Calculated properties

crystal & symmetry & system & theory & remark & equilibrium E$_a$ for diffusion via vacancies, from the ground-state site [eV] \\
\hline
Ti & No. 194 & solute Ca atoms & optB86b-vdW on r2SCAN geometries & the same calculation in r2SCAN missed its lab check on differences between solutes; this route is in doubt & 2.41 \\
Re & No. 194 & solute Y atoms & PBEsol on r2SCAN geometries & the same calculation in r2SCAN missed its lab check on differences between solutes; may not be converged with the cell's size; this route is in doubt & 4.32 \\
Ag & No. 225 & solute K atoms & DFT (r2SCAN) & this method missed its lab check on differences between solutes & 1.05 \\
W & No. 223 & solute Pt atoms & optB86b-vdW on r2SCAN geometries & the same calculation in r2SCAN missed its lab check on differences between solutes & 6.62 \\
Au & No. 225 & solute K atoms & PBEsol on r2SCAN geometries & the same calculation in r2SCAN missed its lab check on differences between solutes & 0.88 \\
Hf & No. 194 & solute Sc atoms & RPBE on r2SCAN geometries & the same calculation in r2SCAN missed its lab check on differences between solutes & 3.23 \\